Relaxed structures from a DFT study of the reaction Si-O-H* + Zr(NMe2)4 → Si-O-Zr(NMe2)3* + HNMe2 (next cycle's ligand exchange; following O-H* + SiCl4 → O-SiCl3* + HCl and then O-SiCl3* + H2O → O-SiCl2(OH)* + HCl and then O-SiCl2(OH)* + H2O → O-SiCl(OH)2* + HCl and then O-SiCl(OH)2* + H2O → O-Si(OH)3* + HCl; the grafted Si is bonded to one O of the surface) on α-cristobalite SiO2(101) with 4.9 single silanols per nm²

They can include metastable forms, forms that only their symmetry keeps from distorting, and reference structures, such as a clean host or a free molecule. Many lattices were held, and may come from another functional. Learned potentials proposed many of the starting structures, and made any amorphous part.

A slab (6 C, 35 H, 3 N, 67 O, 33 Si and 1 Zr atoms), relaxed in r2SCAN+rVV10 with the first 40 atoms held:
145
Lattice="12.8567 0 0 -2.0524 12.6918 0 0 0 30" pbc="T T F"
H 7.08 2.814 6
H 3.353 5.987 6
H -0.375 9.16 6
H 8.755 12.333 6
H 1.73 0.184 6.474
H 10.859 3.357 6.474
H 7.132 6.53 6.474
H 3.405 9.703 6.474
O 5.86 1.102 7.332
O 2.133 4.275 7.332
O 11.262 7.448 7.332
O 7.535 10.621 7.332
Si 6.589 2.542 7.355
Si 2.862 5.715 7.355
Si -0.866 8.888 7.355
Si 8.264 12.061 7.355
Si 2.254 0.294 7.843
O 9.266 0.518 7.774
Si 11.383 3.467 7.843
O 5.539 3.691 7.774
Si 7.656 6.64 7.843
O 1.812 6.864 7.774
Si 3.929 9.813 7.843
O 10.942 10.037 7.774
O 0 2.816 7.898
O 9.129 5.989 7.898
O 5.402 9.162 7.898
O 1.675 12.335 7.898
Si 5.232 0.017 8.345
O 2.383 1.84 8.29
Si 1.505 3.19 8.345
O 11.512 5.013 8.29
Si 10.634 6.363 8.345
O 7.785 8.186 8.29
Si 6.907 9.536 8.345
O 4.058 11.358 8.29
O 7.806 2.577 8.414
O 4.078 5.75 8.414
O 0.351 8.923 8.414
O 9.48 12.096 8.414
Si 9.106 1.72 8.848
Si 5.383 4.897 8.849
Si 10.772 11.235 8.846
O 10.411 2.672 8.867
O 6.683 5.853 8.863
Si 1.65 8.064 8.855
O 2.952 9.023 8.866
O -0.774 12.185 8.871
O 1.542 3.786 9.848
O 10.69 7.024 9.813
O 6.946 10.203 9.813
O 5.215 0.604 9.855
O 8.894 1.147 10.341
O 1.472 7.475 10.35
O 10.491 10.634 10.315
O 5.233 4.335 10.355
O 9.356 5.257 11.189
O 5.515 8.504 11.18
Si 0.951 3.541 11.329
Si 10.06 6.713 11.257
Si 6.307 9.912 11.259
Si 4.646 0.414 11.355
O 0.205 2.108 11.374
O 1.785 11.711 11.469
O 8.979 7.854 11.624
O 3.678 1.649 11.732
O -0.095 4.73 11.66
O 5.276 11.089 11.656
Si 9.482 1.305 11.841
O -0.307 10.097 11.835
Si 11.078 10.757 11.814
O 10.949 0.655 11.944
Si 5.779 4.57 11.864
Si 1.987 7.668 11.875
O 7.247 3.936 12.078
O 3.47 7.06 12.072
O 5.899 6.137 12.242
O 9.608 2.858 12.273
Si 8.803 4.255 12.344
Si 5.004 7.477 12.331
O 2.09 9.229 12.274
O -1.609 12.301 12.256
O 5.884 0.455 12.401
Si 12.468 0.991 12.389
O 2.132 3.628 12.434
O 11.231 6.763 12.372
O 7.482 9.899 12.37
Si 1.148 10.539 12.388
Si 8.777 9.004 12.748
O 8.481 0.505 12.827
Si 3.481 2.828 12.834
O 4.747 3.829 12.847
Si -0.321 5.891 12.764
O 0.967 6.866 12.845
O 10.08 9.963 12.816
Si 5.126 12.26 12.76
O 9.024 4.974 13.792
O 5.171 8.212 13.781
O 12.566 1.546 13.908
O 1.028 10.969 13.922
H 9.925 4.924 14.15
O -0.71 5.234 14.206
H 6.06 8.192 14.164
O 8.412 8.315 14.177
H 4.842 10.578 14.234
O 4.894 11.546 14.227
O 3.279 2.257 14.334
H 8.728 7.413 14.318
H 0.154 0.945 14.531
H -0.213 4.463 14.5
H 3.932 1.602 14.685
H 9.389 1.865 14.912
H 7.24 3.189 14.858
H 2.08 1.087 15.005
O 4.43 0.068 15.339
O 1.79 0.194 15.28
Si 1.03 11.876 15.272
H 9.395 0.317 15.767
C 9.015 1.343 15.807
C 7.03 2.703 15.823
H 6.651 10.65 15.836
N 7.574 1.358 15.876
H 5.941 2.691 15.956
H 5.961 9.082 16.31
Zr 4.175 12.575 16.345
H 0.777 9.937 16.362
O 0.942 10.865 16.542
H 7.447 3.346 16.615
C 6.149 10.116 16.649
H 9.469 1.836 16.683
N 4.926 10.778 17.052
H 6.865 10.045 17.484
H 3.326 0.777 17.695
H 4.022 9.024 17.824
N 5.381 0.603 18.072
C 4.281 10.051 18.132
H 3.359 10.552 18.437
C 4.04 0.896 18.513
H 7.369 0.588 18.782
H 3.956 1.929 18.889
H 4.937 9.969 19.013
C 6.353 0.817 19.128
H 3.722 0.228 19.331
H 6.354 1.862 19.479
H 6.156 0.174 20.002

A slab (6 C, 35 H, 3 N, 67 O, 33 Si and 1 Zr atoms), relaxed in r2SCAN+rVV10 with the first 40 atoms held:
145
Lattice="12.8567 0 0 -2.0524 12.6918 0 0 0 30" pbc="T T F"
H 7.08 2.814 6
H 3.353 5.987 6
H -0.375 9.16 6
H 8.755 12.333 6
H 1.73 0.184 6.474
H 10.859 3.357 6.474
H 7.132 6.53 6.474
H 3.405 9.703 6.474
O 5.86 1.102 7.332
O 2.133 4.275 7.332
O 11.262 7.448 7.332
O 7.535 10.621 7.332
Si 6.589 2.542 7.355
Si 2.862 5.715 7.355
Si -0.866 8.888 7.355
Si 8.264 12.061 7.355
Si 2.254 0.294 7.843
O 9.266 0.518 7.774
Si 11.383 3.467 7.843
O 5.539 3.691 7.774
Si 7.656 6.64 7.843
O 1.812 6.864 7.774
Si 3.929 9.813 7.843
O 10.942 10.037 7.774
O 0 2.816 7.898
O 9.129 5.989 7.898
O 5.402 9.162 7.898
O 1.675 12.335 7.898
Si 5.232 0.017 8.345
O 2.383 1.84 8.29
Si 1.505 3.19 8.345
O 11.512 5.013 8.29
Si 10.634 6.363 8.345
O 7.785 8.186 8.29
Si 6.907 9.536 8.345
O 4.058 11.358 8.29
O 7.806 2.577 8.414
O 4.078 5.75 8.414
O 0.351 8.923 8.414
O 9.48 12.096 8.414
Si 9.11 1.721 8.85
Si 10.772 11.237 8.848
O 10.409 2.679 8.865
Si 5.379 4.893 8.856
O 6.681 5.848 8.864
Si 1.65 8.065 8.855
O 2.953 9.021 8.867
O -0.772 12.183 8.869
O 5.231 0.621 9.844
O 1.548 3.828 9.825
O 10.682 7.017 9.816
O 6.93 10.179 9.825
O 10.485 10.662 10.327
O 8.951 1.145 10.351
O 5.199 4.331 10.361
O 1.459 7.489 10.355
O 0.185 2.098 11.242
O 9.241 5.313 11.185
Si 10.015 6.735 11.249
O 5.494 8.496 11.233
Si 4.618 0.4 11.322
Si 0.915 3.545 11.278
Si 6.287 9.908 11.274
O 1.785 11.674 11.37
O -0.146 4.719 11.617
O 8.977 7.919 11.595
O 5.266 11.105 11.646
O 3.621 1.612 11.683
Si 11.052 10.802 11.834
Si 9.471 1.361 11.871
Si 5.695 4.534 11.893
Si 1.938 7.668 11.893
O -0.338 10.132 11.87
O 10.94 0.75 12.117
O 7.174 3.923 12.11
O 3.421 7.072 12.112
O 9.563 2.925 12.256
Si 8.721 4.299 12.344
O 5.812 6.099 12.288
O 2.036 9.225 12.318
O -1.627 12.349 12.265
O 5.833 0.432 12.395
Si 12.5 1.067 12.379
O 2.072 3.602 12.403
O 11.174 6.737 12.378
Si 4.96 7.467 12.374
O 7.454 9.917 12.393
Si 1.136 10.566 12.358
Si -0.373 5.86 12.746
Si 5.107 12.282 12.742
O 8.434 0.565 12.822
Si 3.39 2.752 12.823
O 0.906 6.848 12.835
Si 8.763 9.034 12.752
O 10.046 10.017 12.832
O 4.666 3.752 12.858
O -0.124 1.741 13.844
O 8.947 5.02 13.793
O 5.133 8.185 13.831
O 1.048 11.144 13.851
H 9.848 4.96 14.148
H 0.781 1.698 14.19
O -0.742 5.158 14.17
H 6.034 8.189 14.19
O 8.418 8.298 14.162
H 4.753 10.629 14.249
O 4.936 11.582 14.222
O 3.048 2.112 14.261
H 8.717 7.385 14.264
H -0.35 4.295 14.351
H 3.663 1.447 14.674
H 9.143 2.286 14.848
H 6.835 3.264 14.86
O 4.519 0.175 15.345
Si 1.636 11.499 15.31
O 2.835 10.428 15.721
H 7.166 11.443 15.742
H 9.46 0.845 15.824
C 8.89 1.776 15.789
C 6.706 2.762 15.831
N 7.47 1.528 15.896
H 6.808 9.723 15.934
H 5.635 2.571 15.96
H 2.634 9.59 16.145
O 0.361 11.403 16.312
Zr 4.334 12.544 16.35
C 6.842 10.69 16.466
H 9.245 2.418 16.612
H 7.014 3.471 16.616
N 5.563 11.033 17.053
H 7.63 10.603 17.23
H 0.47 11.837 17.164
H 3.614 1.157 17.389
H 4.985 9.016 17.372
C 5.091 9.972 17.917
N 5.392 0.311 18.127
C 4.116 0.954 18.338
H 4.12 10.228 18.351
H 5.788 9.787 18.75
H 4.224 1.916 18.866
H 3.445 0.34 18.971
H 5.02 12.404 19.251
C 6.086 0.162 19.395
H 6.23 1.136 19.889
H 3.469 12.217 20.098

A slab (6 C, 35 H, 3 N, 67 O, 33 Si and 1 Zr atoms), relaxed in r2SCAN+rVV10 with the first 40 atoms held:
145
Lattice="12.8567 0 0 -2.0524 12.6918 0 0 0 30" pbc="T T F"
H 7.08 2.814 6
H 3.353 5.987 6
H -0.375 9.16 6
H 8.755 12.333 6
H 1.73 0.184 6.474
H 10.859 3.357 6.474
H 7.132 6.53 6.474
H 3.405 9.703 6.474
O 5.86 1.102 7.332
O 2.133 4.275 7.332
O 11.262 7.448 7.332
O 7.535 10.621 7.332
Si 6.589 2.542 7.355
Si 2.862 5.715 7.355
Si -0.866 8.888 7.355
Si 8.264 12.061 7.355
Si 2.254 0.294 7.843
O 9.266 0.518 7.774
Si 11.383 3.467 7.843
O 5.539 3.691 7.774
Si 7.656 6.64 7.843
O 1.812 6.864 7.774
Si 3.929 9.813 7.843
O 10.942 10.037 7.774
O 0 2.816 7.898
O 9.129 5.989 7.898
O 5.402 9.162 7.898
O 1.675 12.335 7.898
Si 5.232 0.017 8.345
O 2.383 1.84 8.29
Si 1.505 3.19 8.345
O 11.512 5.013 8.29
Si 10.634 6.363 8.345
O 7.785 8.186 8.29
Si 6.907 9.536 8.345
O 4.058 11.358 8.29
O 7.806 2.577 8.414
O 4.078 5.75 8.414
O 0.351 8.923 8.414
O 9.48 12.096 8.414
Si 9.104 1.719 8.846
Si 10.776 11.24 8.848
O 10.409 2.671 8.867
Si 5.381 4.895 8.852
O 6.682 5.851 8.866
Si 1.649 8.064 8.852
O 2.954 9.019 8.869
O -0.771 12.188 8.869
O 5.243 0.637 9.839
O 1.571 3.817 9.829
O 10.661 6.999 9.83
O 6.946 10.176 9.825
O 8.886 1.124 10.329
O 1.434 7.48 10.344
O 10.544 10.673 10.342
O 5.208 4.332 10.356
O 0.185 2.094 11.233
Si 4.655 0.379 11.319
Si 0.934 3.527 11.277
O 9.306 5.291 11.28
Si 10.054 6.725 11.298
O 5.531 8.492 11.251
Si 6.327 9.903 11.284
O 1.854 11.634 11.333
O -0.112 4.709 11.613
O 3.617 1.557 11.707
O 9.019 7.904 11.68
O 5.305 11.09 11.667
Si 9.458 1.3 11.83
Si -1.747 10.831 11.847
Si 5.739 4.52 11.876
Si 1.975 7.625 11.863
O -0.277 10.172 11.936
O 10.93 0.648 11.951
O 3.459 7.009 11.994
O 7.207 3.881 12.067
O 9.594 2.856 12.234
Si 12.448 1.067 12.339
O 5.846 6.076 12.304
O 2.089 9.178 12.306
O -1.612 12.376 12.308
O 5.856 0.425 12.401
O 2.091 3.555 12.409
Si 8.751 4.229 12.377
O 11.25 6.743 12.389
Si 4.978 7.435 12.353
O 7.506 9.905 12.389
Si 1.233 10.547 12.357
O 8.453 0.524 12.831
Si 3.436 2.745 12.8
O 4.707 3.73 12.833
Si -0.319 5.837 12.756
O 0.973 6.812 12.843
Si 8.827 9.063 12.799
O 10.115 10.041 12.849
Si 5.11 12.237 12.793
O -0.272 1.808 13.771
O 5.159 8.062 13.844
O 1.29 11.131 13.849
O 8.892 4.831 13.877
H 4.978 9.001 13.982
H -0.407 4.165 14.217
H 9.785 5.042 14.18
O -0.65 5.101 14.172
O 4.879 11.512 14.223
O 3.331 2.15 14.312
O 8.668 8.464 14.296
H 7.877 7.94 14.463
H 8.153 12.64 14.474
H 12.291 1.282 14.597
H 2.552 1.627 14.561
H 4.195 11.933 14.786
H 9.229 11.361 15.045
H 4.607 0.899 15.083
Si 1.369 11.757 15.335
C 8.673 12.25 15.358
O 4.756 0.011 15.456
H 10.385 2.222 15.482
H -1.639 10.205 15.476
O 0.045 12.627 15.645
N 11.622 0.561 15.94
H 1.914 9.74 16.147
H 7.902 11.93 16.074
C 10.871 1.747 16.348
H 10.103 9.149 16.334
C 11.04 9.71 16.444
O 1.501 10.56 16.428
H -0.99 9 16.59
H 11.537 2.486 16.804
Zr -1.533 12.569 16.897
H 10.079 1.502 17.07
N 10.976 10.679 17.529
H 2.778 1.891 18.114
N 0.869 1.106 18.46
C 1.966 1.966 18.841
C 10.804 10.057 18.82
H 1.651 3.019 18.894
H 9.875 9.47 18.864
H 11.79 0.488 19.02
H -1.22 9.374 19.047
C 12.602 1.143 19.377
H 12.18 2.155 19.466
H 10.767 10.812 19.61
H 2.365 1.69 19.828
H 0.023 0.796 20.383

A slab (6 C, 35 H, 3 N, 67 O, 33 Si and 1 Zr atoms), relaxed in r2SCAN+rVV10 with the first 40 atoms held:
145
Lattice="12.8567 0 0 -2.0524 12.6918 0 0 0 30" pbc="T T F"
H 7.08 2.814 6
H 3.353 5.987 6
H -0.375 9.16 6
H 8.755 12.333 6
H 1.73 0.184 6.474
H 10.859 3.357 6.474
H 7.132 6.53 6.474
H 3.405 9.703 6.474
O 5.86 1.102 7.332
O 2.133 4.275 7.332
O 11.262 7.448 7.332
O 7.535 10.621 7.332
Si 6.589 2.542 7.355
Si 2.862 5.715 7.355
Si -0.866 8.888 7.355
Si 8.264 12.061 7.355
Si 2.254 0.294 7.843
O 9.266 0.518 7.774
Si 11.383 3.467 7.843
O 5.539 3.691 7.774
Si 7.656 6.64 7.843
O 1.812 6.864 7.774
Si 3.929 9.813 7.843
O 10.942 10.037 7.774
O 0 2.816 7.898
O 9.129 5.989 7.898
O 5.402 9.162 7.898
O 1.675 12.335 7.898
Si 5.232 0.017 8.345
O 2.383 1.84 8.29
Si 1.505 3.19 8.345
O 11.512 5.013 8.29
Si 10.634 6.363 8.345
O 7.785 8.186 8.29
Si 6.907 9.536 8.345
O 4.058 11.358 8.29
O 7.806 2.577 8.414
O 4.078 5.75 8.414
O 0.351 8.923 8.414
O 9.48 12.096 8.414
Si 5.384 4.897 8.845
Si 10.773 11.236 8.848
Si 9.105 1.719 8.852
O 10.411 2.672 8.867
O 6.682 5.855 8.864
Si 1.651 8.065 8.855
O 2.952 9.023 8.866
O -0.774 12.186 8.87
O 5.207 0.624 9.847
O 1.551 3.788 9.843
O 10.684 7.021 9.814
O 6.936 10.197 9.817
O 8.894 1.151 10.349
O 5.232 4.322 10.344
O 10.507 10.641 10.323
O 1.477 7.478 10.352
O 9.311 5.282 11.198
O 5.469 8.541 11.206
Si 4.622 0.434 11.341
O 0.161 2.128 11.35
Si 0.922 3.553 11.307
Si 10.036 6.728 11.255
Si 6.288 9.935 11.265
O 1.773 11.72 11.431
O -0.118 4.757 11.598
O 8.971 7.887 11.608
O 3.645 1.664 11.725
O 5.281 11.134 11.654
Si 11.068 10.78 11.833
Si 9.457 1.326 11.859
Si 5.763 4.58 11.852
Si 1.969 7.677 11.885
O -0.317 10.128 11.9
O 10.921 0.671 11.989
O 7.221 3.939 12.101
O 3.449 7.07 12.116
O 5.888 6.153 12.198
O 9.594 2.883 12.269
Si 4.989 7.486 12.343
O 2.072 9.239 12.279
O -1.632 12.329 12.262
O 5.852 0.485 12.393
Si 12.449 1.019 12.39
O 2.085 3.638 12.431
Si 8.776 4.272 12.355
O 11.201 6.767 12.379
O 7.46 9.909 12.38
Si 1.159 10.569 12.397
Si -0.348 5.884 12.736
Si 8.762 9.022 12.746
Si 3.448 2.855 12.815
O 4.707 3.862 12.827
O 0.934 6.868 12.836
O 10.058 9.988 12.824
Si 5.092 12.287 12.772
O 8.438 0.556 12.853
O 9.003 4.983 13.806
O 5.199 8.169 13.812
O 12.594 1.607 13.895
O 1.13 11.055 13.915
H 9.91 4.932 14.146
O -0.733 5.159 14.146
H 6.107 8.147 14.15
O 8.402 8.308 14.167
O 4.785 11.627 14.236
O 3.26 2.309 14.328
H 8.73 7.408 14.294
H 4.903 10.672 14.321
H -0.258 4.355 14.385
H 0.178 1.011 14.526
H 3.958 1.721 14.698
H 2.131 1.122 14.943
H -0.585 7.765 15.127
H 3.224 12.432 15.091
O 1.836 0.251 15.283
H 1.593 6.349 15.268
Si 1.04 11.897 15.306
O 4.441 0.156 15.368
H 3.416 8.965 15.966
C -0.578 7.705 16.226
C 1.477 6.408 16.36
H 11.65 6.851 16.521
O 0.915 10.881 16.517
H -1.073 8.616 16.599
H 0.953 5.497 16.688
H 4.75 9.915 16.66
H 2.474 6.4 16.809
N 0.766 7.6 16.765
H 4.705 8.144 16.839
C 4.084 9.054 16.837
Zr 1.322 9.311 17.709
N 3.326 9.197 18.066
C 4.165 9.314 19.235
H 4.844 10.178 19.163
H 4.79 8.419 19.377
N 0.313 9.507 19.471
H 1.263 11.391 19.477
H -0.805 7.756 19.7
H 3.549 9.438 20.13
C 0.527 10.816 20.06
H -0.397 11.414 20.09
C -0.67 8.726 20.184
H 11.209 9.233 20.218
H 0.918 10.745 21.087
H -0.363 8.545 21.226
